Ti6Mo2CuNi3 (I4mm)
functional: DFT (PBEsol)
remark: doubtful: the cell and its end members may not have kept one structure
energy of mixing from Ti3MoCu2 and Ti3MoNi2 in the P4/mmm structure: 2.603 meV/atom